Simulation summary

monoclinic Al4MnO8 (space group #14); HSE06; maximum local magnetic moment: 2.57 Bohr magnetons; saturation magnetization: 0.00 T; energetic preference for ferromagnetism over the lowest-lying alternative ordering: -19 meV per magnetic atom